Computed values

| formula | symmetry | functional | remark | result |
|---|---|---|---|---|
| InAl3N4 | Cm, #8 | r²SCAN | signs depend on the cell's orientation | piezoelectric strain coefficient (d11) 1.5 pC/N; piezoelectric strain coefficient (d12) -1.2 pC/N; piezoelectric strain coefficient (d13) -0.3 pC/N; piezoelectric strain coefficient (d15) 7.0 pC/N; piezoelectric strain coefficient (d24) -4.7 pC/N; piezoelectric strain coefficient (d26) -2.2 pC/N |
| SrS3 | P-42_1m, #113 | r²SCAN | signs depend on the cell's orientation | piezoelectric strain coefficient (d14) -17.1 pC/N; piezoelectric strain coefficient (d36) -9.7 pC/N |
| RbSbB2O6 | Cc, #9 | r²SCAN | signs depend on the cell's orientation | piezoelectric strain coefficient (d31) -0.4 pC/N; piezoelectric strain coefficient (d32) -1.8 pC/N; piezoelectric strain coefficient (d33) 2.0 pC/N; piezoelectric strain coefficient (d35) 1.5 pC/N |
| MgCdTe2 | P-4m2, #115 | r²SCAN+rVV10 and r²SCAN | signs depend on the cell's orientation | piezoelectric strain coefficient (d15) -6.2 pC/N; piezoelectric strain coefficient (d31) -3.6 pC/N |
| V3Mo(PO4)6 | P1, #1 | r²SCAN+U and HSE06 | signs depend on the cell's orientation | piezoelectric strain coefficient (d11) -0.3 pC/N; piezoelectric strain coefficient (d12) -0.7 pC/N; piezoelectric strain coefficient (d13) 0.6 pC/N; piezoelectric strain coefficient (d14) -2.0 pC/N; piezoelectric strain coefficient (d15) 2.0 pC/N; piezoelectric strain coefficient (d16) 2.1 pC/N |
| Hf3GeO8 | P-43m, #215 | r²SCAN | signs depend on the cell's orientation | piezoelectric strain coefficient (d14) -9.5 pC/N |
| ZnAlSbTe | R3m | r²SCAN+rVV10 and r²SCAN | signs depend on the cell's orientation | piezoelectric strain coefficient (d15) 1.7 pC/N; piezoelectric strain coefficient (d22) 0.9 pC/N; piezoelectric strain coefficient (d31) 1.0 pC/N; piezoelectric strain coefficient (d33) -0.8 pC/N |
| wurtz-stannite Cu2MnSiS4 | - | r²SCAN and PBEsol+U | signs depend on the cell's orientation | piezoelectric strain coefficient (d15) -1.8 pC/N; piezoelectric strain coefficient (d24) -3.6 pC/N; piezoelectric strain coefficient (d31) -2.1 pC/N; piezoelectric strain coefficient (d32) -1.7 pC/N; piezoelectric strain coefficient (d33) 3.4 pC/N |
| ZnBeS2 | Cm, #8 | r²SCAN | signs depend on the cell's orientation | piezoelectric strain coefficient (d31) -0.1 pC/N; piezoelectric strain coefficient (d32) 0.0 pC/N; piezoelectric strain coefficient (d33) 0.0 pC/N; piezoelectric strain coefficient (d35) -0.1 pC/N |
| CaInVF6 | P312, #149 | r²SCAN+U and HSE06 | signs depend on the cell's orientation | piezoelectric strain coefficient (d14) 24.2 pC/N; piezoelectric strain coefficient (d22) -30.9 pC/N |
| HfGeS4 | Cmc2_1, #36 | r²SCAN+rVV10 and r²SCAN | signs depend on the cell's orientation | piezoelectric strain coefficient (d15) 4.0 pC/N; piezoelectric strain coefficient (d24) 3.8 pC/N; piezoelectric strain coefficient (d31) -0.9 pC/N; piezoelectric strain coefficient (d32) 1.3 pC/N; piezoelectric strain coefficient (d33) 0.0 pC/N |
| alpha-Pb3V2O8 | - | r²SCAN | signs depend on the cell's orientation | piezoelectric strain coefficient (d34) -26.4 pC/N; piezoelectric strain coefficient (d36) 21.1 pC/N |
| Sr6Ta2O11 | P1 | r²SCAN | signs depend on the cell's orientation | piezoelectric strain coefficient (d21) 0.7 pC/N; piezoelectric strain coefficient (d22) -1.5 pC/N; piezoelectric strain coefficient (d23) 0.6 pC/N; piezoelectric strain coefficient (d24) 0.0 pC/N; piezoelectric strain coefficient (d25) -1.8 pC/N; piezoelectric strain coefficient (d26) -0.5 pC/N |
| MnCr2GeSe6 | R3, #146 | r²SCAN+U and HSE06 | signs depend on the cell's orientation | piezoelectric strain coefficient (d11) -2.7 pC/N; piezoelectric strain coefficient (d14) -2.4 pC/N; piezoelectric strain coefficient (d15) -4.1 pC/N; piezoelectric strain coefficient (d22) -1.4 pC/N; piezoelectric strain coefficient (d31) 0.3 pC/N; piezoelectric strain coefficient (d33) 0.1 pC/N |
| Cs2CdV2O6Cl2 | Cm, #8 | r²SCAN | signs depend on the cell's orientation | piezoelectric strain coefficient (d31) 2.5 pC/N; piezoelectric strain coefficient (d32) -5.0 pC/N; piezoelectric strain coefficient (d33) 24.7 pC/N; piezoelectric strain coefficient (d35) -6.8 pC/N |
| Mg3Fe2O7 | Cmc2_1, #36 | r²SCAN+U and HSE06 | signs depend on the cell's orientation | piezoelectric strain coefficient (d15) 7.9 pC/N; piezoelectric strain coefficient (d24) 14.8 pC/N; piezoelectric strain coefficient (d31) -4.2 pC/N; piezoelectric strain coefficient (d32) -0.1 pC/N; piezoelectric strain coefficient (d33) 6.8 pC/N |
| FeSi4As4 | P1, #1 | r²SCAN | signs depend on the cell's orientation | piezoelectric strain coefficient (d11) 1.4 pC/N; piezoelectric strain coefficient (d12) 0.1 pC/N; piezoelectric strain coefficient (d13) -1.2 pC/N; piezoelectric strain coefficient (d14) 0.1 pC/N; piezoelectric strain coefficient (d15) 0.4 pC/N; piezoelectric strain coefficient (d16) -0.3 pC/N |
| AgMgGaSe3 | Cm, #8 | r²SCAN+rVV10 and r²SCAN | signs depend on the cell's orientation | piezoelectric strain coefficient (d11) -3.4 pC/N; piezoelectric strain coefficient (d12) 0.4 pC/N; piezoelectric strain coefficient (d13) 2.5 pC/N; piezoelectric strain coefficient (d15) 7.2 pC/N; piezoelectric strain coefficient (d24) -9.4 pC/N; piezoelectric strain coefficient (d26) -9.5 pC/N |
| BaCa2In6O12 | P-6, #174 | r²SCAN | signs depend on the cell's orientation | piezoelectric strain coefficient (d11) -0.5 pC/N; piezoelectric strain coefficient (d22) 2.0 pC/N |
| Gd2WO6 | P2_12_12_1, #19 | r²SCAN and HSE06 | signs depend on the cell's orientation | piezoelectric strain coefficient (d14) 2.5 pC/N; piezoelectric strain coefficient (d25) 11.4 pC/N; piezoelectric strain coefficient (d36) -1.9 pC/N |
| CuAlTeS | Cc, #9 | r²SCAN | signs depend on the cell's orientation | piezoelectric strain coefficient (d31) -0.1 pC/N; piezoelectric strain coefficient (d32) 0.2 pC/N; piezoelectric strain coefficient (d33) 0.1 pC/N; piezoelectric strain coefficient (d35) 0.1 pC/N |
| YTa7O19 | P-6c2, #188 | r²SCAN | signs depend on the cell's orientation | piezoelectric strain coefficient (d22) 1.7 pC/N |
| Sr3LaNb3O12 | R3, #146 | r²SCAN | signs depend on the cell's orientation | piezoelectric strain coefficient (d11) -4.0 pC/N; piezoelectric strain coefficient (d14) 5.4 pC/N; piezoelectric strain coefficient (d15) 14.8 pC/N; piezoelectric strain coefficient (d22) 4.0 pC/N; piezoelectric strain coefficient (d31) 0.0 pC/N; piezoelectric strain coefficient (d33) 2.1 pC/N |
| Tl3PO4 | P63 | r²SCAN | signs depend on the cell's orientation | piezoelectric strain coefficient (d14) -0.5 pC/N; piezoelectric strain coefficient (d15) 1.4 pC/N; piezoelectric strain coefficient (d31) -2.1 pC/N; piezoelectric strain coefficient (d33) -8.3 pC/N |